Calculated properties

crystal, case, method, remark, solute segregation energy from its most stable site in bulk Ru to the most favourable segregation site (negative for exothermic segregation) [eV]
Mn at a (101̄3)[12̄10] STGB in hcp Ru, boundary loaded with 1.5 solute atoms per nm², PBEsol, the same calculation in r2SCAN missed its lab check, -0.18